orthorhombic In5Ti3 (space group Pmmm) by AM05 => DOS near EF (about ±0.2 eV) 0.619 states/eV per atom
tetragonal CCo2MgRu (space group P4/mmm) by r²SCAN => magnetic moment 0.41 μB per atom
monoclinic Au2CuSn4 (space group C2/m), at a pressure of 1.5 GPa by GGA-PBEsol => DOS near EF (about ±0.2 eV) 0.323 states/eV per atom
monoclinic CdHg4Se2Te4Zn (space group C2) by HSE => effective mass of electrons 0.31 m_e
tetragonal CoHf5Ru4 (space group P4/mmm) by r²SCAN => formation energy from the elements -0.77 eV/atom
monoclinic C14H18Ag2Cl4N2 (space group C2/m), -1.5% equibiaxial strain in (001) by rVV10 (remark: doubtful: the gap is so narrow that the bands may be inverted) => effective mass of electrons 1.18 m_e
trigonal B2C8HgN8 (space group P-3m1) by HSE06+D3(BJ) => calculated bandgap 6.31 eV
In2SeS (space group P21/m) by r²SCAN => reciprocal of the direction-averaged inverse hole effective mass 0.287 m_e
Ti2RuGe2 (space group P4/mbm) by r²SCAN => elastic modulus C33 219.6 GPa, elastic modulus C44 101.5 GPa, isotropic Poisson ratio (VRH) 0.271, polycrystalline longitudinal elastic wave velocity vl 6.279 km/s, transverse sound velocity vt of the polycrystalline aggregate 3.519 km/s, Debye temperature from elastic constants 468.7 K
orthorhombic Ni4Pd5 (space group Immm), uniaxial strain ∥ [100]: +2% by EV93 => DOS near EF (about ±0.2 eV) 1.446 states/eV per atom, DOS spin polarization near EF -79.33 %, maximum spin magnetic moment on a single atom 0.883 μB
PbHg2ZnTe4 (space group P-4m2) by r2SCAN+rVV10+SOC (remark: doubtful: the gap is so narrow that the bands may be inverted) => effective mass of electrons 0.16 m_e
trigonal Al2Cd2S2Se3 (space group P-3m1), keeping the Mg2Al2S2Se3 lattice by r2SCAN+D3(BJ) => effective mass of electrons 0.30 m_e